Calculated properties

[DFT-PBE] CuPt-ordered InGaP2 (R3m, no. 160), -1.2% isotropic strain within the (10-10) plane: c-axis length = 19.69 Å, crystal density = 4.402 g cm⁻³, average nearest-neighbor distance = 2.417 Å, d_min(Ga–first shell) = 2.359 Å, maximum first-shell bond length around gallium = 2.456 Å, out-of-plane strain normal to (10-10) = 0.800 %
[DFT-PBE] LiAg3Cl2Br2 (P4mm, no. 99), -1% [100] uniaxial strain: c-axis length = 11.41 Å, crystal density = 5.083 g cm⁻³, average nearest-neighbor distance = 2.696 Å, d_min(Cl–first shell) = 2.449 Å, maximum first-shell bond length around chlorine = 2.838 Å, average strain perpendicular to the loading direction = 0.444 %
[DFT-PBEsol] Fe5Co2MnNi2 (P4/mmm), -1% uniaxial strain along [100]: c-axis length = 13.49 Å, crystal density = 8.644 g cm⁻³, average nearest-neighbor distance = 2.416 Å, d_min(Mn–first shell) = 2.423 Å, maximum first-shell bond length around manganese = 2.875 Å, average strain perpendicular to the loading direction = 0.480 %
[PBE+D3(BJ)] Sb2Te3 (R-3m, no. 166), -0.75% [11-20] uniaxial strain: c-axis length = 29.90 Å, crystal density = 6.630 g cm⁻³, average nearest-neighbor distance = 3.031 Å, d_min(Sb–first shell) = 3.002 Å, maximum first-shell bond length around antimony = 3.150 Å, average strain perpendicular to the loading direction = 0.254 % [experiment: unstrained Sb2Te3 (hexagonal, R-3m): a = 4.25, c = 30.48 Å; unstrained Sb2Te3 (rhombohedral, R-3m): density 6.5 g/cm³]
[DFT-PBEsol] Be2Zn3S4Se (R3m, no. 160), +1.6% [11-20] uniaxial strain: c-axis length = 45.25 Å, crystal density = 3.910 g cm⁻³, average nearest-neighbor distance = 2.197 Å, d_min(Be–first shell) = 2.081 Å, maximum first-shell bond length around beryllium = 2.264 Å, average strain perpendicular to the loading direction = -0.428 %
[DFT-PBE] CuInSe2 (R3m, no. 160), -2.25% isotropic strain within the (10-10) plane: c-axis length = 19.94 Å, crystal density = 5.628 g cm⁻³, average nearest-neighbor distance = 2.480 Å, d_min(Cu–first shell) = 2.423 Å, maximum first-shell bond length around copper = 2.524 Å, out-of-plane strain normal to (10-10) = 2.068 % [experiment: unstrained CuInSe2 (chalcopyrite, I-42d): density 5.65 g/cm³]
[rev-vdW-DF2] W3MoSe8 (P-6m2, no. 187), +1% [11-20] uniaxial strain: c-axis length = 26.10 Å, crystal density = 8.548 g cm⁻³, average nearest-neighbor distance = 2.542 Å, d_min(W–first shell) = 2.543 Å, maximum first-shell bond length around tungsten = 2.551 Å, average strain perpendicular to the loading direction = -0.192 %
[DFT-PBEsol] TaNb3N4 (P-6m2, no. 187), +0.5% isotropic strain within the (10-10) plane: c-axis length = 11.10 Å, crystal density = 10.19 g cm⁻³, average nearest-neighbor distance = 2.193 Å, d_min(N–first shell) = 2.192 Å, maximum first-shell bond length around nitrogen = 2.209 Å, out-of-plane strain normal to (10-10) = -0.326 %